Computed values

transition-state theory on optB88-vdW//r2SCAN+rVV10 gives the reaction O-[C3H9Si]* + Mo(NtBu)2(NMe2)2 → O-Mo(NtBu)2(NMe2)* + [C3H9Si]NMe2 (Mo(NtBu)2(NMe2)2 = bis(tert-butylimido)bis(dimethylamido)molybdenum) at a full inhibitor layer of (dimethylamino)trimethylsilane (bound by SiMe3(NMe2) + H* → SiC3H9* + C2H7N; 2.8 per nm²), less one molecule per cell, on amorphous SiO2 with 4.1 OH/nm² (1.45 nm² supercell, gas pressure 10 Pa) (remark: not checked against measurements; an unconfirmed saddle; one patch of a glass that a learned potential made; the slab has a lower form; with estimated vibrations) a log10 of the rate constant of the reaction from the adsorbed state in s⁻¹ (250 °C) of -10.7.
transition-state theory on rev-vdW-DF2//r2SCAN+rVV10 predicts that the reaction O-[C3H9Si]* + MoCl5 → O-MoCl4* + [C3H9Si]Cl at a full inhibitor layer of (dimethylamino)trimethylsilane (bound by SiMe3(NMe2) + H* → SiC3H9* + C2H7N; 2.7 per nm²) on amorphous WO3 surface bearing 4.1 OH groups per square nanometer, a model of the native oxide on W metal (1.46 nm² supercell, gas pressure 10 Pa) (remark: not checked against measurements; a surface atom is drawn up, over an unknown barrier; an unconfirmed saddle; one patch of a glass that a learned potential made; with estimated vibrations) has a log10 of the rate constant of the reaction from the adsorbed state in s⁻¹ (400 °C) of -5.3.
transition-state theory on rev-vdW-DF2//r2SCAN+rVV10 predicts that the reaction O-H* + Ru(chd)(CO)3 → O-Ru(CO)3(chd·H)* (Ru(chd)(CO)3 = tricarbonyl(1,3-cyclohexadiene)ruthenium) on amorphous Al2O3 with 7.2 OH per nm² (1.11 nm² cell, gas at 10 Pa) (remark: this method missed its lab check on sticking probabilities; a lower path may exist; one patch of a glass that a learned potential made; the slab has a lower form; with estimated vibrations) has a log10 of the rate constant of the reaction from the adsorbed state in s⁻¹ (250 °C) of -4.6.
transition-state theory on rev-vdW-DF2//r2SCAN+rVV10 predicts that the reaction [C5H14NSi]* + Ru(dmpd)2 → dmpd* + [C5H14NSi]Ru(dmpd)* (Ru(dmpd)2 = bis(2,4-dimethylpentadienyl)ruthenium) at a full inhibitor layer of (dimethylamino)trimethylsilane (bound by SiMe3(NMe2) → SiC5H14N* + ½ H2; 1.9 per nm²) on clean (0001) surface of ruthenium (1.57 nm² supercell, gas pressure 10 Pa) (remark: not checked against measurements; from a constrained structure, not a true saddle; with estimated vibrations) has a log10 of the rate constant of the reaction from the adsorbed state in s⁻¹ (250 °C) of -19.0.
transition-state theory on rev-vdW-DF2//r2SCAN+rVV10 predicts that the reaction [C5H14NSi]* + HfCl4 → Cl* + [C5H14NSi]HfCl3* at a full inhibitor layer of (dimethylamino)trimethylsilane (bound by SiMe3(NMe2) → SiC5H14N* + ½ H2; 2.0 per nm²) on clean (110) surface of molybdenum (1.54 nm² supercell, gas pressure 10 Pa) (remark: not checked against measurements; with estimated vibrations) has a log10 of the rate constant of the reaction from the adsorbed state in s⁻¹ (250 °C) of 3.5.
transition-state theory on rev-vdW-DF2//r2SCAN+rVV10 predicts that the reaction [C2H5O]* + Hf(MeCp)2Me(OMe) → Me* + [C2H5O]Hf(MeCp)2(OMe) (Hf(MeCp)2Me(OMe) = methoxo(methyl)bis(methylcyclopentadienyl)hafnium) at a full inhibitor layer of ethanol (bound by EtOH → C2H5O* + ½ H2; 6.7 per nm²), less one molecule per cell, on clean (110) surface of tungsten (1.48 nm² supercell, gas pressure 10 Pa) (remark: not checked against measurements; a higher saddle may lie on the way; an inhibitor lifts off the surface, over an unknown barrier; from a constrained structure, not a true saddle; includes a rearrangement of the surface; the reference layer relaxed to a lower form; the top may be a constrained point on the way into the layer; with estimated vibrations) has a log10 of the rate constant of the reaction from the adsorbed state in s⁻¹ (250 °C) of -14.6.
transition-state theory on HSE06-D3(BJ)//r2SCAN+rVV10 predicts that the reaction O-H* + HfCp2Cl2 → O-Hf(C5H5)Cl2* + CpH (HfCp2Cl2 = dichlorobis(cyclopentadienyl)hafnium) at a full inhibitor layer of bis(dimethylamino)dimethylsilane (bound by SiMe2(NMe2)2 + H* → SiC4H12N* + C2H7N; 1.7 per nm²), less one molecule per cell, on amorphous HfO2 with 6.7 OH per nm² (1.19 nm² cell, gas at 10 Pa) (remark: not checked against measurements; from a constrained structure, not a true saddle; one patch of a glass that a learned potential made; with estimated vibrations) has a log10 of the rate constant of the reaction from the adsorbed state in s⁻¹ (250 °C) of -11.3.
transition-state theory on ωB97M-V//r2SCAN+rVV10 gives the reaction Mo(CO)6 → MoC6O6(NH2)* (in which the surface's Si-N bond parts, with what it took from the surface in brackets) at a full inhibitor layer of 1,2,4-triazole (bound by triazole + NH2* → C2H2N3* + NH3; 3.4 per nm²) on amorphous Si3N4 with 4.3 NH2 and 4.3 NH per nm² (1.16 nm² cell, gas at 10 Pa) (remark: not checked against measurements; its edge-sharing tetrahedra may be unusually reactive; one patch of a glass that a learned potential made; the slab has a lower form; with estimated vibrations) a log10 of the rate constant of the reaction from the adsorbed state in s⁻¹ (250 °C) of -8.5.
transition-state theory on HSE06-D3(BJ)//r2SCAN+rVV10 predicts that the reaction [C4H9S]* + Ru(EtCp)2 → EtCp* + [C4H9S]Ru(EtCp) (Ru(EtCp)2 = bis(ethylcyclopentadienyl)ruthenium) at a full inhibitor layer of butanethiol (bound by BuSH + OH* → C4H9S* + H2O; 3.1 per nm²), less one molecule per cell, on amorphous Ta2O5 with 4.7 OH per nm² (1.27 nm² cell, gas at 10 Pa) (remark: not checked against measurements; from a constrained structure, not a true saddle; one patch of a glass that a learned potential made; the products lie above the transition state; the slab has a lower form; with estimated vibrations) has a log10 of the rate constant of the reaction from the adsorbed state in s⁻¹ (250 °C) of -12.3.
transition-state theory on rev-vdW-DF2//r2SCAN+rVV10 gives the reaction [C4H12NSi]* + Ru(tmm)(CO)3 → [C4H12NSi]Ru(tmm)(CO)2* + CO (Ru(tmm)(CO)3 = tricarbonyl(trimethylenemethane)ruthenium) at a full inhibitor layer of bis(dimethylamino)dimethylsilane (bound by SiMe2(NMe2)2 + H* → SiC4H12N* + C2H7N; 1.4 per nm²), less one molecule per cell, on Cu2O(100) slab with 5.6 bridge-bonded OH per nm² (native Cu oxide model) (1.43 nm² supercell, gas pressure 10 Pa) (remark: not checked against measurements; an unconfirmed saddle; with estimated vibrations) a log10 of the rate constant of the reaction from the adsorbed state in s⁻¹ (250 °C) of -7.3.
transition-state theory on ωB97M-V//r2SCAN+rVV10 gives the reaction N-H* + RuCpEt(CO)2 → N-Ru(C5H5)(CO)2* + C2H6 (RuCpEt(CO)2 = dicarbonyl(cyclopentadienyl)(ethyl)ruthenium) on AlN(0001) with every outermost Al atom capped, 75% by NH2 and 25% by NH3 (1.00 nm² supercell, gas pressure 10 Pa) (remark: r2SCAN+rVV10 missed its lab check on sticking probabilities; a lower path may exist; the polar slab has an unscreened field; with estimated vibrations) a log10 of the rate constant of the reaction from the adsorbed state in s⁻¹ (250 °C) of -14.0.
transition-state theory on optB88-vdW//r2SCAN+rVV10 gives the reaction Ru(EtCp)2 → Ru(EtCp)* + EtCp* (Ru(EtCp)2 = bis(ethylcyclopentadienyl)ruthenium) at a full inhibitor layer of butylamine (bound by BuNH2 → C4H10N* + ½ H2; 6.1 per nm²) on clean (111) surface of copper (1.48 nm² supercell, gas pressure 10 Pa) (remark: not checked against measurements; a surface atom is drawn up, over an unknown barrier; from a constrained structure, not a true saddle; its electronic state is in doubt; with estimated vibrations) a log10 of the rate constant of the reaction from the adsorbed state in s⁻¹ (250 °C) of -24.2.
transition-state theory on optB88-vdW//r2SCAN+rVV10 gives the reaction O-[C4H12NSi]* + MoCl5 → O-MoCl4* + [C4H12NSi]Cl* at a full inhibitor layer of bis(dimethylamino)dimethylsilane (bound by SiMe2(NMe2)2 + H* → SiC4H12N* + C2H7N; 2.0 per nm²), less one molecule per cell, on amorphous TiO2 with 4.1 OH/nm² (1.46 nm² supercell, gas pressure 10 Pa) (remark: not checked against measurements; an unconfirmed saddle; one patch of a glass that a learned potential made; with estimated vibrations) a log10 of the rate constant of the reaction from the adsorbed state in s⁻¹ (400 °C) of 0.5.
transition-state theory on optB88-vdW//r2SCAN+rVV10 predicts that the reaction HCOOH → O2CH* + H* (by O-H scission, with the H going to the surface's N) on bare TiN(100) slab (1.16 nm² supercell, gas pressure 10 Pa) (remark: r2SCAN+rVV10 missed its lab check on sticking probabilities) has a log10 of the rate constant of the reaction from the adsorbed state in s⁻¹ (250 °C) of 12.9, a log10 of the reverse rate constant in s⁻¹ (250 °C) of 7.7 and a log10 of the forward rate per site in s⁻¹, ignoring the reverse reaction (250 °C) of 4.5.
transition-state theory on optB88-vdW//r2SCAN+rVV10 gives the reaction O-H* + Hf(MeCp)2Me(OMe) → O-Hf(MeCp)2(OMe)* + CH4 (Hf(MeCp)2Me(OMe) = methoxo(methyl)bis(methylcyclopentadienyl)hafnium) on amorphous MoO3 with 4.1 OH per nm² (a model of molybdenum's native oxide) (1.46 nm² cell, gas at 10 Pa) (remark: r2SCAN+rVV10 missed its lab check on sticking probabilities; a lower, reacted state exists; an electron probably moves on adsorption; an upper limit; from a constrained structure, not a true saddle; one patch of a glass that a learned potential made; with estimated vibrations) a log10 of the rate constant of the reaction from the adsorbed state in s⁻¹ (250 °C) of 3.7.
transition-state theory on HSE06-D3(BJ)//r2SCAN+rVV10 gives the reaction MoCl5 → MoCl4* + Cl* at a full inhibitor layer of acetylacetone (enol) (bound by Hacac + OH* → C5H7O2* + H2O; 2.8 per nm²), less one molecule per cell, on wurtzite CoO(0001) with 5.7 bridging OH per nm² (a model of cobalt's native oxide) (1.40 nm² cell, gas at 10 Pa) (remark: not checked against measurements; its electronic state is in doubt; with estimated vibrations) a log10 of the rate constant of the reaction from the adsorbed state in s⁻¹ (400 °C) of 3.6.